Computed values

formula	system	method	remark	mean travel of the anions relative to the cations [Å]	effective charge of an anion over its travel [e]
Pca2₁ ZrO₂ with 12.5% V on cation sites and 6.25% N on anion sites	zero stress, single Zr₂₈V₄O₆₀N₄ SQS cell, homogeneous polarization switching with polar and spacer layers interchanged	r2SCAN+rVV10	the polar phase is strongly distorted; a more distorted form of the stress-free polar phase is lower	0.328	-1.99
polar orthorhombic (Pca21) HfO2 with Mg on 6.25% of the cation sites and Mo on 6.25% of the cation sites	stress-free, one quasi-random Hf28Mg2Mo2O64 cell, uniform polarization reversal with oxygen crossing the cation planes, through Pbcm	r2SCAN+rVV10	-	0.704	-2.01